Formula  Space group  Method  Remark  Highest Γ-point phonon frequency [1/cm]
Y$_{2}$InAlN$_{4}$  C2/m  PET-OMat-S+D3(BJ) (machine-learned potential)  without LO-TO splitting  588